Au₄ScHfMg₂Sr₂ (space group C222)
functional: r2SCAN
N(E) within ~0.2 eV of E_F: 0.869 states/eV per atom

ZnYSbO (space group R3̄m)
functional: PBEsol
density: 6.308 g/cm^3
mean nearest-neighbor separation: 2.384 angstrom
length of lattice vector a: 4.046 angstrom
lattice constant c: 32.54 angstrom
average Sb-site bond length (4 nearest neighbors): 2.622 angstrom

scandium tantalate (space group I4̄m2)
functional: PET-OMAD-S (machine-learned potential)
C44: 31.48 GPa
Poisson's ratio (Voigt–Reuss–Hill average): 0.359
longitudinal wave speed c_L in a polycrystal: 6.300 km/s
aggregate shear-wave velocity V_S: 2.954 km/s
Debye temperature (elastic): 420.2 K

CsCl-type potassium hydride (space group Pm3̄m)
functional: optPBE-vdW
calculated lowest direct band-gap energy E_dir: 3.850 eV